DFT (PBEsol) gives the band of the O-H stretch of hydrogen-bonded OH bonded to two Hf (one mode per cell) at the reacting site after the step O-H* + O-HfCl3* → (O)2HfCl2* + HCl (earlier: HfCl4 binds at O-H and loses Cl as HCl) on hydroxylated (-111)-oriented monoclinic HfO2 surface with 2.3 × 10¹⁴ terminal and 2.3 × 10¹⁴ bridging OH per cm² (in-plane cell area of 1.3 nm²) (remark: not checked against measurements; the product may have lower forms) an IIR per cell (E ⊥ surface) of 33 km/mol.
r²SCAN+rVV10 predicts that Pca2_1 HfO2:(Gd,Sc) with 3.12% Gd and 3.12% Sc on the cation sublattice and 1.56% charge-compensating V_O on the O sublattice (no applied stress, one quasirandom Hf30GdScO63 supercell, single-domain homogeneous reversal, Pbcm-mediated, O crossing from one side of the cation planes to the other) (remark: 4f levels left out) has a transition-state cell volume normalized per cation site of 32.69 Å3 and a theoretical band gap (at the transition state) of 3.8 eV.
r²SCAN+rVV10 gives one HF molecule in densified form of amorphous SiO2 (bottleneck of one cell, ring = 10 Si + 10 O, d(bottleneck center–nearest atom) = 1.78 Å in the unperturbed host, guest–host d_min = 1.57 Å for H···O) (remark: not checked against measurements; the glass is a bond-switching model) an overall permeation barrier along the optimal minimum-energy path (MEP) through the glass, referenced to the isolated gas species of 0.55 eV, a migration energy Em (deepest site to the peak of the lowest-barrier path across the glass) of 1.03 eV and a zero-point energy correction to the permeation barrier of 0.09 eV.
harmonic transition-state theory on optB88-vdW//rev-vdW-DF2 predicts that the reaction Ta(NH)Br* → TaNBr* + H* on N-terminated ε-TaN(10-11) (remark: the same calculation in rev-vdW-DF2 missed its lab check on barriers) has a log10(k1/s⁻¹), forward step, T = 200 °C of 5.0, a log10(k1/s⁻¹), forward step, T = 300 °C of 6.4, a log10(k1/s⁻¹), forward step, T = 400 °C of 7.4 and a log10 kb (s⁻¹ per site, unit coverages) at 300 °C of 0.0.
ωB97X-D3(BJ) gives gaseous ZrF(OH)2⁺ (singlet, cation of: fluorodihydroxozirconium) a zero-point vibrational energy of 0.767 eV, a lowest vibrational frequency in the harmonic approximation of 120 1/cm and a highest harmonic vibrational frequency of 3897 1/cm.
DFT (PBEsol) predicts that m-ZrO2 (space group P21/c) with substitutional Nb at 6.25% of cation sites and N at 3.12% of anion sites (zero stress, one Zr30Nb2O62N2 special quasirandom structure (SQS)) (remark: not checked against measurements) has a mean high-frequency relative permittivity of 5.54.
transition-state theory on rev-vdW-DF2//r²SCAN+rVV10 gives the reaction MoCp2H2 → MoC10H10* + H* + H* (in which further bonds part too; MoCp2H2 = bis(cyclopentadienyl)dihydridomolybdenum) on clean W(110) surface (1.13 nm² periodic slab, gas held at 10 Pa) (remark: this method missed its lab check on sticking probabilities; assumes that the H is carried off; no saddle was found; other bonds change too; the adsorbed molecule has a nearly broken bond; the path is probably at a poor site; with estimated vibrations) a log10 of the net rate per site in s⁻¹ at 150 °C, for this reaction in the absence of competing ones of 2.4, a log10 of the net rate per site in s⁻¹ at 250 °C, for this reaction in the absence of competing ones of 4.0, a log10 of the net rate per site in s⁻¹ at 350 °C, for this reaction in the absence of competing ones of 4.1 and a log10 of the net rate per site in s⁻¹ at 450 °C, for this reaction in the absence of competing ones of 4.1.
r2SCAN meta-GGA gives antipolar orthorhombic (Pbca) HfO2 with Ca on 3.12% of the cation sites and compensating vacancies on 1.56% of the O sites (clamped to the polar phase's (111) plane at -2% biaxial strain, in its own lowest orientation, one quasi-random Hf31CaO63 cell) (remark: not checked against measurements) a film energy relative to the polar orthorhombic phase (Pca2_1) film of -21.8 meV per formula unit.